DFT results

Calculations on BSiV in #47 with r2SCAN yield an enthalpy of formation of -0.60 eV per atom.